Calculated properties

- N_O near the a-SiO2/a-InGaZnO4 interface (model 2), distance from interface 1 into the amorphous InGaZnO4: 1.5 Å: TASK (remark: one site in one model; a metastable level in HSE06; the defect moves or rebonds away from this site; an unsure charge correction; the same calculation in HSE06 missed its lab check) E_t − E_v (+3/+2), a-InGaZnO4 1.06 eV